Q: What does RPBE give for an O dangling bond singly backed by Si near the interface of SiO2 on Si0.5Ge0.5(001) coherently strained to Si (5.3 Å into the amorphous SiO2 from interface 1, total charge 0, reaction: O-H + H′2 → O-H′ + HH′) (remark: one path at one site in one model; the products have a lower arrangement; the same calculation in HSE06 missed its lab check)?
A: The reverse barrier is 2.79 eV.

Q: What does rev-vdW-DF2//r²SCAN+rVV10 give for the etch step (*Ge)(*GeH)Ge(OH)2 + H2O(g) + H2O(g) → (*Ge)Ge(OH)3 + *GeH2 + H2O(g) (H2O breaking the Ge-Ge chain bond, with a second H2O as the proton's relay; once the site has reacted with 1 H2O) on (110) surface of germanium with every outermost atom terminated by a single hydrogen atom (periodic slab with a lateral area of 1.36 nm²) (remark: r2SCAN+rVV10 missed its lab check on barriers; a higher saddle may lie on the way; the saddle covers only a later part of the step; the saddle covers only part of the step)?
A: The reverse activation energy relative to the adsorbed products is 0.52 eV.

Q: What does ωB97M-V//r²SCAN+rVV10 give for the ligand transfer F* + CCl4 → Cl* + CFCl3, which hands Cl to a top Al atom (originally bonded to 6 F) on α-AlF3(01-12) at its sixfold site (1.92 nm² cell) (remark: r2SCAN+rVV10 missed its lab check on barriers; a higher saddle may lie on the way; the barrier may be largely the molecule's release from another site; the saddle may be that of another motion)?
A: The reverse activation energy from the adsorbed products is 0.79 eV.

Q: What does RPBE give for a silicon dangling bond back-bonded to three silicon atoms near the interface of HfO2 with Si(001) (0.7 Å into the Si from interface 2, the lower (001) face of Si against HfO2, total charge 0, reaction: Si-H + NH3 → Si-NH2 + H2) (remark: one path at one site in one model; an end point may not be fully relaxed; more than one step, with one saddle converged; the products have a lower arrangement; not checked against measurements)?
A: The reverse barrier is 1.05 eV.

Q: What does HSE06-D3(BJ)//r²SCAN+rVV10 with a ωB97M-V cluster correction give for the etch step (*O)TiF3 + H2O(g) → *OH + TiF3(OH)(g) (H2O breaking the last Ti-O back bond; once the site has reacted with 2 HF; Ti in place of the reacting Si atom; the site also has a dative bond to *OH) on α-cristobalite SiO2(101) with 4.9 single silanols per nm² (1.63 nm² cell) (remark: r2SCAN+rVV10 missed its lab check on barriers; a higher saddle may lie on the way; the saddle covers only a later part of the step; the saddle covers only part of the step)?
A: The reverse barrier height (from an intermediate state) is 0.94 eV.

Q: What does RPBE//r²SCAN+rVV10 give for the etch step (*C)2(*CH)CH + HCl(g) → (*C)2CHCl + *CH2 (HCl breaking the C-C dimer bond) on C(100)-(2×1) diamond surface bearing two H per surface dimer, one on each atom (periodic slab with a lateral area of 1.01 nm²) (remark: r2SCAN+rVV10 missed its lab check on barriers; a higher saddle may lie on the way; the saddle covers only a later part of the step; the saddle covers only part of the step)?
A: The reverse barrier is 0.11 eV.

Task: estimate the LC-ωPBE result for Si dangling-bond defect backed by Ge, O and Si, one each, near the interface of HfO2/SiO2 on Si0.5Ge0.5(001) strained to Si (0.4 Å into the Si0.5Ge0.5 from interface 4, the lower (001) face of Si0.5Ge0.5 against SiO2, total charge 0, reaction: Si• + H2O → Si-OH + H) (remark: one path at one site in one model; the released atom ends up bonded, not free; not checked against measurements).
Answer: reverse barrier 1.87 eV

Task: estimate the r²SCAN+rVV10 result for an S vacancy near the interface of amorphous HfO2 on monolayer WS2 (1.5 Å into the monolayer WS2 from interface 2, total charge +1, reaction: H in the S vacancy → the vacancy + H on a nearby anion) (remark: one path at one site in one model; the products have a lower arrangement; not checked against measurements).
Answer: reverse barrier 2.39 eV and reaction energy, ΔE -0.53 eV